With DFT (PBEsol), we obtain for GeSi<sub>2</sub> in C2/m (-3% biaxial strain in the (001) plane) an average of the two in-plane principal stresses (tension taken as positive) of -6.764 GPa.

Calculations on GeSi<sub>3</sub> in Cm (-3% biaxial strain in the (001) plane, other dimensions held) with DFT (PBEsol) yield an average of the two in-plane principal stresses (tension taken as positive) of -7.658 GPa.

Calculations on HfSiSe in P4/nmm (-1% biaxial strain in the (001) plane) with r2SCAN meta-GGA yield an average of the two in-plane principal stresses (tension taken as positive) of 2.135 GPa.

With DFT (PBE), we obtain for GeSi2O6 in C222 (-1.6% biaxial strain in the (001) plane) an average of the two in-plane principal stresses (tension taken as positive) of -1.550 GPa.

With DFT (PBEsol), we obtain for MgCuO2 in P-6m2 (-1% biaxial strain in the (0001) plane) (remark: doubtful) an average of the two in-plane principal stresses (tension taken as positive) of -2.376 GPa.

Calculations on Au2Pb in Fd-3m (+2% biaxial strain in the (001) plane, other dimensions held) with DFT (PBEsol) yield an average of the two in-plane principal stresses (tension taken as positive) of 4.051 GPa.

Calculations on GaNbC<sub>2</sub> in P6<sub>3</sub>mc (+1.5% biaxial strain in the (11-20) plane) with DFT (PBEsol) yield an average of the two in-plane principal stresses (tension taken as positive) of 3.468 GPa.

Calculations on SnSi2Ge3 in I-4m2 (+1.5% biaxial strain in the (001) plane) with DFT (PBE) yield an average of the two in-plane principal stresses (tension taken as positive) of 1.723 GPa.

With DFT (PBEsol), we obtain for ScCu<sub>2</sub>InO<sub>4</sub> in P-3m1 (+3% biaxial strain in the (0001) plane) (remark: doubtful) an average of the two in-plane principal stresses (tension taken as positive) of 5.719 GPa.

Calculations on HfSeS in P-3m1 (-4.5% biaxial strain in the (0001) plane, other dimensions held) with PBE+D3(BJ) yield an average of the two in-plane principal stresses (tension taken as positive) of -7.962 GPa.

With rev-vdW-DF2, we obtain for WMoTe<sub>4</sub> in P-6m2 (-3% biaxial strain in the (0001) plane) an average of the two in-plane principal stresses (tension taken as positive) of -5.129 GPa.

Calculations on NdPd2Si2 (neodymium palladium silicide) in #139 ((001) biaxial strain, ε = +1.6%) with DFT (PBEsol) yield an average of the two in-plane principal stresses (tension taken as positive) of 2.333 GPa.

Calculations on Pt<sub>3</sub>GeSi in Cmcm (-3% biaxial strain in the (001) plane) with DFT (PBE) yield an average of the two in-plane principal stresses (tension taken as positive) of -5.246 GPa.

With DFT (PBE), we obtain for Mg2CdPb in Pmm2 (-3% biaxial strain in the (100) plane, other dimensions held) an average of the two in-plane principal stresses (tension taken as positive) of -3.215 GPa.

With DFT (PBEsol), we obtain for Sn<sub>2</sub>Sb<sub>2</sub>Se<sub>5</sub> in Cm (+2.4% biaxial strain in the (001) plane) an average of the two in-plane principal stresses (tension taken as positive) of 2.085 GPa.

Calculations on BeZnO<sub>2</sub> in Pmn2<sub>1</sub> (-3% biaxial strain in the (001) plane) with DFT (PBE) yield an average of the two in-plane principal stresses (tension taken as positive) of -10.66 GPa.

Calculations on PdAu<sub>4</sub> in C2/m (+3% biaxial strain in the (010) plane, other dimensions held) with DFT (PBEsol) yield an average of the two in-plane principal stresses (tension taken as positive) of 9.450 GPa.

With DFT (PBE), we obtain for YSc<sub>2</sub>InN<sub>4</sub> in I-4m2 (+2.4% biaxial strain in the (110) plane, other dimensions held) an average of the two in-plane principal stresses (tension taken as positive) of 9.206 GPa.

Calculations on wurtzite GaN (-1.5% biaxial strain in the (11-20) plane) with DFT (PBEsol) (remark: doubtful) yield an average of the two in-plane principal stresses (tension taken as positive) of -6.122 GPa.

With r2SCAN meta-GGA, we obtain for Ge5Si3 in Cm (+3% biaxial strain in the (001) plane) an average of the two in-plane principal stresses (tension taken as positive) of 4.790 GPa.

With DFT (PBEsol), we obtain for Cd<sub>2</sub>SeTe in R3m (-2.4% biaxial strain in the (0001) plane) an average of the two in-plane principal stresses (tension taken as positive) of -1.917 GPa.

Calculations on ZnO in P4/mmm (+2.4% biaxial strain in the (001) plane) with DFT-LDA (remark: doubtful) yield an average of the two in-plane principal stresses (tension taken as positive) of 12.73 GPa.

With r2SCAN meta-GGA, we obtain for TiGeSiO<sub>6</sub> in P2 (-3% biaxial strain in the (001) plane) an average of the two in-plane principal stresses (tension taken as positive) of -4.057 GPa.

With rVV10, we obtain for AlB<sub>3</sub>N<sub>4</sub> in C2/m (-0.5% biaxial strain in the (001) plane) an average of the two in-plane principal stresses (tension taken as positive) of -2.837 GPa.